Computed values

[r2SCAN+U] BaV3O8 [#11], (001) surface plane, terminated by O over O and V, from the bulk band edges: electron affinity (EA) = 6.11 eV
[r2SCAN with HSE06 band edges] tetragonal YOF [#129], vacant oxygen site (Va_O) (remark: further charges may be stable): zero-phonon line (ZPL) for hole capture at q = +1 = 4.11 eV, relaxation energy for hole capture in charge state +1 = 1.74 eV, average phonon energy for hole capture in charge state +1 = 44 meV, lower limit of the Huang-Rhys parameter for hole capture at q = +1 = 39.6, classical activation barrier to radiationless hole capture at a centre of charge +1 = 0.81 eV, luminescence peak if a centre of charge +1 captures a hole radiatively = 2.37 eV
[r2SCAN+rVV10 with HSE06 band edges] Y2TeSe2 [#71], vacant selenium site (Va_Se) (remark: further charges may be stable): zero-phonon line (ZPL) for hole capture at q = +1 = 1.25 eV, relaxation energy for hole capture in charge state +1 = 0.67 eV, average phonon energy for hole capture in charge state +1 = 17 meV, lower limit of the Huang-Rhys parameter for hole capture at q = +1 = 38.2, classical activation barrier to radiationless hole capture at a centre of charge +1 = 0.13 eV, luminescence peak if a centre of charge +1 captures a hole radiatively = 0.58 eV
[r2SCAN+rVV10] LaAuSe2 [#57], (001) surface plane, terminated by half a plane of AuSe over LaSe: tensile surface stress τ averaged over in-plane directions = -0.9 N/m